* TiHf3O8 (#115): r2SCAN0 computed smallest direct gap 4.945 eV
* Ge2SeTe (#11): HSE06 computed smallest direct gap 0.995 eV